First-principles data

According to PET-OMat-S (machine-learned potential), YZn2Ga [P63/mmc] has a Hill-averaged shear modulus G<sub>H</sub> of 25.29 GPa, an E<sub>VRH</sub> of 67.42 GPa, an elastic stiffness constant C<sub>11</sub> of 95.39 GPa, an elastic stiffness constant C<sub>12</sub> of 55.62 GPa, an elastic stiffness constant C<sub>13</sub> of 54.64 GPa and an elastic stiffness constant C<sub>33</sub> of 86.07 GPa.

According to PET-OMat-S (machine-learned potential), Sc<sub>6</sub>BiSe<sub>3</sub> [P2<sub>1</sub>/m, No. 11] has a Hill-averaged shear modulus G<sub>H</sub> of 27.76 GPa, an E<sub>VRH</sub> of 72.93 GPa, a Poisson's ratio (Voigt–Reuss–Hill average) of 0.314, a speed of sound (longitudinal, polycrystalline) of 4.441 km s⁻¹, a v<sub>t</sub> (polycrystal) of 2.314 km s⁻¹ and an elastic-constant Debye temperature T<sub>D</sub> of 271.4 K.

At the SevenNet-l3i5 (machine-learned potential) level, Ru<sub>4</sub>Ni<sub>3</sub>PtAl<sub>8</sub> [I4/mmm, No. 139] shows a Hill-averaged shear modulus G<sub>H</sub> of 55.50 GPa, an E<sub>VRH</sub> of 151.5 GPa, a Γ-point frequency of the computational cell's topmost phonon branch of 426.4 cm-1, an energy relative to the composition-weighted average of RuPtAl<sub>2</sub> and RuNiAl<sub>2</sub> in their P4/mmm forms of -6.108 meV atom⁻¹, a Poisson's ratio (Voigt–Reuss–Hill average) of 0.365 and a speed of sound (longitudinal, polycrystalline) of 5.776 km s⁻¹.

At the PET-OMat-S (machine-learned potential) level, Pb<sub>4</sub>SSe<sub>2</sub>Te [R3m, No. 160] shows a Hill-averaged shear modulus G<sub>H</sub> of 21.78 GPa, an E<sub>VRH</sub> of 55.85 GPa, an elastic stiffness constant C<sub>11</sub> of 70.64 GPa, an elastic stiffness constant C<sub>12</sub> of 24.37 GPa, an elastic stiffness constant C<sub>13</sub> of 33.99 GPa and an elastic stiffness constant C<sub>33</sub> of 58.46 GPa.

According to rVV10, TlCdF<sub>2</sub>Cl [P4mm, No. 99] has a Hill-averaged shear modulus G<sub>H</sub> of 11.36 GPa, an E<sub>VRH</sub> of 31.24 GPa, an elastic stiffness constant C<sub>11</sub> of 82.09 GPa and an elastic stiffness constant C<sub>12</sub> of 37.52 GPa.

According to PET-MAD-S 1.6 (machine-learned potential), IrRh<sub>2</sub>Al<sub>3</sub> [P4/mmm, No. 123] has a Hill-averaged shear modulus G<sub>H</sub> of 110.2 GPa, an E<sub>VRH</sub> of 274.9 GPa, an elastic stiffness constant C<sub>11</sub> of 313.5 GPa, an elastic stiffness constant C<sub>12</sub> of 115.1 GPa, an elastic stiffness constant C<sub>13</sub> of 116.6 GPa and an elastic stiffness constant C<sub>33</sub> of 305.3 GPa.

At the PET-OMat-S+D3(BJ) (machine-learned potential) level, SrScAgTe<sub>2</sub>Se [Cmc2<sub>1</sub>, No. 36] shows a Hill-averaged shear modulus G<sub>H</sub> of 22.10 GPa, an E<sub>VRH</sub> of 56.92 GPa, a Γ-point frequency of the computational cell's topmost phonon branch of 222.9 cm-1, an energy relative to the composition-weighted average of SrScAgTe<sub>3</sub> and SrScAgSe<sub>3</sub> in their Cmcm forms of 14.51 meV atom⁻¹, a Poisson's ratio (Voigt–Reuss–Hill average) of 0.288 and a speed of sound (longitudinal, polycrystalline) of 3.522 km s⁻¹.

According to PET-OMAD-S+D3(BJ) (machine-learned potential), Cu<sub>2</sub>SnBr<sub>6</sub> [R-3, No. 148] has a Hill-averaged shear modulus G<sub>H</sub> of 13.21 GPa, an E<sub>VRH</sub> of 33.64 GPa, an elastic stiffness constant C<sub>11</sub> of 58.34 GPa, an elastic stiffness constant C<sub>12</sub> of 21.99 GPa, an elastic stiffness constant C<sub>13</sub> of 9.36 GPa and an elastic stiffness constant C<sub>33</sub> of 35.43 GPa.

According to EAM (force field), CoNiCu<sub>2</sub> [P-6m2, No. 187] has a Hill-averaged shear modulus G<sub>H</sub> of 63.19 GPa, an E<sub>VRH</sub> of 163.5 GPa, an elastic stiffness constant C<sub>11</sub> of 241.0 GPa, an elastic stiffness constant C<sub>12</sub> of 111.0 GPa, an elastic stiffness constant C<sub>13</sub> of 59.55 GPa and an elastic stiffness constant C<sub>33</sub> of 250.7 GPa.

At the DFT (PBEsol) level, InGa4NAs4 [R3m] shows a Hill-averaged shear modulus G<sub>H</sub> of 41.35 GPa, an E<sub>VRH</sub> of 105.0 GPa, an elastic stiffness constant C<sub>11</sub> of 139.6 GPa, an elastic stiffness constant C<sub>12</sub> of 48.67 GPa, an elastic stiffness constant C<sub>13</sub> of 38.78 GPa and an elastic stiffness constant C<sub>33</sub> of 154.0 GPa.

According to hybrid DFT (HSE06), Sr<sub>2</sub>VInAl<sub>2</sub>S<sub>8</sub> [P-42m, No. 111] has a Hill-averaged shear modulus G<sub>H</sub> of 18.75 GPa, an E<sub>VRH</sub> of 47.76 GPa, a highest spin moment of any atom of 1.839 μB, an energy relative to the composition-weighted average of SrVAlS<sub>4</sub> and SrInAlS<sub>4</sub> in their P4/nbm forms of 3.424 meV atom⁻¹, a Poisson's ratio (Voigt–Reuss–Hill average) of 0.274 and a speed of sound (longitudinal, polycrystalline) of 4.407 km s⁻¹.

At the PET-OMAD-S (machine-learned potential) level, Hg<sub>3</sub>SSe<sub>2</sub> [Cmc2<sub>1</sub>, No. 36] shows a Hill-averaged shear modulus G<sub>H</sub> of 13.25 GPa, an E<sub>VRH</sub> of 36.66 GPa, a Poisson's ratio (Voigt–Reuss–Hill average) of 0.383, a speed of sound (longitudinal, polycrystalline) of 2.968 km s⁻¹, a v<sub>t</sub> (polycrystal) of 1.292 km s⁻¹ and an elastic-constant Debye temperature T<sub>D</sub> of 143.7 K.

At the SevenNet-l3i5 (machine-learned potential) level, ordered PtSe<sub>0.25</sub>S<sub>0.75</sub> [Pm-3m, No. 221] shows a Hill-averaged shear modulus G<sub>H</sub> of 23.87 GPa, an E<sub>VRH</sub> of 67.66 GPa, a Γ-point frequency of the computational cell's topmost phonon branch of 123.3 cm-1, a Poisson's ratio (Voigt–Reuss–Hill average) of 0.417, a speed of sound (longitudinal, polycrystalline) of 3.809 km s⁻¹ and a v<sub>t</sub> (polycrystal) of 1.435 km s⁻¹.

According to PET-OMat-S (machine-learned potential), Hf8Ni6CuAu [Cm] has a Hill-averaged shear modulus G<sub>H</sub> of 44.17 GPa, an E<sub>VRH</sub> of 120.3 GPa, a Γ-point frequency of the computational cell's topmost phonon branch of 221.0 cm-1, an energy relative to the composition-weighted average of Hf<sub>4</sub>Ni<sub>3</sub>Au and Hf<sub>4</sub>Ni<sub>3</sub>Cu in their Pm forms of -0.072 meV atom⁻¹, a Poisson's ratio (Voigt–Reuss–Hill average) of 0.362 and a speed of sound (longitudinal, polycrystalline) of 4.021 km s⁻¹.

According to GFN1-xTB (tight binding), In<sub>2</sub>Ga<sub>2</sub>AlN<sub>5</sub> [Cm, No. 8] has a Hill-averaged shear modulus G<sub>H</sub> of 41.88 GPa, an E<sub>VRH</sub> of 108.7 GPa, a Poisson's ratio (Voigt–Reuss–Hill average) of 0.297 and a calculated Vickers hardness (empirical relation) of 6.324 GPa.

At the DFT-LDA level, Cd2Sn2PSb3 [C2] shows a Hill-averaged shear modulus G<sub>H</sub> of 23.07 GPa, an E<sub>VRH</sub> of 60.05 GPa and a Poisson's ratio (Voigt–Reuss–Hill average) of 0.301.

According to PET-OMat-S (machine-learned potential), Fe5CoPd3Pt [Pmm2] has a Hill-averaged shear modulus G<sub>H</sub> of 47.99 GPa, an E<sub>VRH</sub> of 126.8 GPa, a Γ-point frequency of the computational cell's topmost phonon branch of 234.6 cm-1, an energy relative to the composition-weighted average of Fe<sub>5</sub>CoPt<sub>4</sub> and Fe<sub>5</sub>CoPd<sub>4</sub> in their Pmmm forms of -0.072 meV atom⁻¹, a Poisson's ratio (Voigt–Reuss–Hill average) of 0.322 and a speed of sound (longitudinal, polycrystalline) of 4.152 km s⁻¹.

According to PET-OMat-S (machine-learned potential), V<sub>4</sub>MnAl [P4/mmm, No. 123] has a Hill-averaged shear modulus G<sub>H</sub> of 58.88 GPa, an E<sub>VRH</sub> of 158.6 GPa, an elastic stiffness constant C<sub>11</sub> of 236.3 GPa, an elastic stiffness constant C<sub>12</sub> of 146.0 GPa, an elastic stiffness constant C<sub>13</sub> of 144.4 GPa and an elastic stiffness constant C<sub>33</sub> of 211.7 GPa.

According to PET-MAD-S 1.6 (machine-learned potential), BaAuGe<sub>2</sub> [Cmcm, No. 63] has a Hill-averaged shear modulus G<sub>H</sub> of 29.28 GPa, an E<sub>VRH</sub> of 75.54 GPa, a Poisson's ratio (Voigt–Reuss–Hill average) of 0.290, a speed of sound (longitudinal, polycrystalline) of 3.495 km s⁻¹, a v<sub>t</sub> (polycrystal) of 1.902 km s⁻¹ and an elastic-constant Debye temperature T<sub>D</sub> of 217.2 K.

According to hybrid DFT (HSE06), MgGeAsP [I2<sub>1</sub>2<sub>1</sub>2<sub>1</sub>, No. 24] has a Hill-averaged shear modulus G<sub>H</sub> of 32.69 GPa, an E<sub>VRH</sub> of 84.30 GPa, a Poisson's ratio (Voigt–Reuss–Hill average) of 0.289, a speed of sound (longitudinal, polycrystalline) of 5.514 km s⁻¹, a v<sub>t</sub> (polycrystal) of 3.002 km s⁻¹ and an elastic-constant Debye temperature T<sub>D</sub> of 349.5 K.

According to MACE-MPA-0 (machine-learned potential), FeZn2 [I41/amd] has a Hill-averaged shear modulus G<sub>H</sub> of 46.29 GPa, an E<sub>VRH</sub> of 122.0 GPa, an elastic stiffness constant C<sub>11</sub> of 146.2 GPa, an elastic stiffness constant C<sub>12</sub> of 92.12 GPa, an elastic stiffness constant C<sub>13</sub> of 98.60 GPa and an elastic stiffness constant C<sub>33</sub> of 137.2 GPa.

According to PET-OMAD-S (machine-learned potential), PtAsN [P2<sub>1</sub>3, No. 198] has a Hill-averaged shear modulus G<sub>H</sub> of 109.3 GPa, an E<sub>VRH</sub> of 277.6 GPa, a Γ-point frequency of the computational cell's topmost phonon branch of 655.3 cm-1, an energy relative to the composition-weighted average of PtN<sub>2</sub> and PtAs<sub>2</sub> in their Pa-3 forms of 168.5 meV atom⁻¹, a Poisson's ratio (Voigt–Reuss–Hill average) of 0.270 and a speed of sound (longitudinal, polycrystalline) of 5.400 km s⁻¹.

At the MACE-MPA-0 (machine-learned potential) level, BaMg<sub>3</sub>Ga<sub>2</sub> [C2/m, No. 12] shows a Hill-averaged shear modulus G<sub>H</sub> of 17.80 GPa, an E<sub>VRH</sub> of 45.34 GPa, a Poisson's ratio (Voigt–Reuss–Hill average) of 0.274, a speed of sound (longitudinal, polycrystalline) of 3.923 km s⁻¹, a v<sub>t</sub> (polycrystal) of 2.189 km s⁻¹ and an elastic-constant Debye temperature T<sub>D</sub> of 244.8 K.

According to PET-MAD-S 1.6 (machine-learned potential), SnTe5 [P2/m] has a Hill-averaged shear modulus G<sub>H</sub> of 11.49 GPa, an E<sub>VRH</sub> of 30.81 GPa, a Poisson's ratio (Voigt–Reuss–Hill average) of 0.342, a speed of sound (longitudinal, polycrystalline) of 2.740 km s⁻¹, a v<sub>t</sub> (polycrystal) of 1.344 km s⁻¹ and an elastic-constant Debye temperature T<sub>D</sub> of 140.2 K.

According to MACE-MPA-0 (machine-learned potential), Sr<sub>2</sub>Ca<sub>2</sub>MgZn<sub>3</sub> [Fmmm, No. 69] has a Hill-averaged shear modulus G<sub>H</sub> of 15.67 GPa, an E<sub>VRH</sub> of 38.76 GPa, a Γ-point frequency of the computational cell's topmost phonon branch of 183.1 cm-1, an energy relative to the composition-weighted average of Sr<sub>4</sub>MgZn<sub>3</sub> and Ca<sub>4</sub>MgZn<sub>3</sub> in their I4/mmm forms of 11.98 meV atom⁻¹, a Poisson's ratio (Voigt–Reuss–Hill average) of 0.236 and a speed of sound (longitudinal, polycrystalline) of 3.663 km s⁻¹.

At the PET-OMat-S (machine-learned potential) level, Ca5Zn4Ga [P4/mmm] shows a Hill-averaged shear modulus G<sub>H</sub> of 22.55 GPa, an E<sub>VRH</sub> of 54.80 GPa, an elastic stiffness constant C<sub>11</sub> of 53.16 GPa, an elastic stiffness constant C<sub>12</sub> of 22.61 GPa, an elastic stiffness constant C<sub>13</sub> of 20.71 GPa and an elastic stiffness constant C<sub>33</sub> of 54.40 GPa.

At the EAM (force field) level, Ta5Mo4Pt [P4/mmm] shows a Hill-averaged shear modulus G<sub>H</sub> of 77.63 GPa, an E<sub>VRH</sub> of 207.2 GPa, an elastic stiffness constant C<sub>11</sub> of 287.3 GPa, an elastic stiffness constant C<sub>12</sub> of 168.1 GPa, an elastic stiffness constant C<sub>13</sub> of 170.8 GPa and an elastic stiffness constant C<sub>33</sub> of 284.9 GPa.

At the CHGNet 0.3.0 (machine-learned potential) level, Sr2V2O7 [C2/m] shows a Hill-averaged shear modulus G<sub>H</sub> of 17.62 GPa, an E<sub>VRH</sub> of 47.57 GPa, a Poisson's ratio (Voigt–Reuss–Hill average) of 0.350, a speed of sound (longitudinal, polycrystalline) of 4.740 km s⁻¹, a v<sub>t</sub> (polycrystal) of 2.278 km s⁻¹ and an elastic-constant Debye temperature T<sub>D</sub> of 294.9 K.

At the rVV10 level, BiSbSe<sub>2</sub>Cl<sub>2</sub> [Pm, No. 6] shows a Hill-averaged shear modulus G<sub>H</sub> of 11.76 GPa, an E<sub>VRH</sub> of 30.43 GPa, an energy relative to the composition-weighted average of SbSeCl and BiSeCl in their P21/m forms of -0.836 meV atom⁻¹ and a Poisson's ratio (Voigt–Reuss–Hill average) of 0.294.

According to DFT (PBEsol), KRbAg<sub>2</sub>O<sub>4</sub> [Amm2, No. 38] has a Hill-averaged shear modulus G<sub>H</sub> of 13.85 GPa, an E<sub>VRH</sub> of 36.27 GPa, a Γ-point frequency of the computational cell's topmost phonon branch of 591.5 cm-1, an energy relative to the composition-weighted average of RbAgO<sub>2</sub> and KAgO<sub>2</sub> in their Cmcm forms of 4.387 meV atom⁻¹, a Poisson's ratio (Voigt–Reuss–Hill average) of 0.309 and a speed of sound (longitudinal, polycrystalline) of 3.454 km s⁻¹.

According to MACE-MPA-0 (machine-learned potential), Pt<sub>5</sub>Ni<sub>4</sub>Cu [P4/mmm, No. 123] has a Hill-averaged shear modulus G<sub>H</sub> of 80.11 GPa, an E<sub>VRH</sub> of 213.2 GPa, an elastic stiffness constant C<sub>11</sub> of 342.9 GPa, an elastic stiffness constant C<sub>12</sub> of 127.4 GPa, an elastic stiffness constant C<sub>13</sub> of 174.5 GPa and an elastic stiffness constant C<sub>33</sub> of 252.7 GPa.

At the PET-OMat-S (machine-learned potential) level, Sc<sub>8</sub>CoAu<sub>5</sub>Cu<sub>2</sub> [I4/mmm, No. 139] shows a Hill-averaged shear modulus G<sub>H</sub> of 30.93 GPa, an E<sub>VRH</sub> of 83.87 GPa, a Γ-point frequency of the computational cell's topmost phonon branch of 250.1 cm-1, an energy relative to the composition-weighted average of Sc<sub>4</sub>Au<sub>3</sub>Cu and Sc<sub>4</sub>Co<sub>3</sub>Cu in their P4/mmm forms of 13.88 meV atom⁻¹, a Poisson's ratio (Voigt–Reuss–Hill average) of 0.356 and a speed of sound (longitudinal, polycrystalline) of 4.022 km s⁻¹.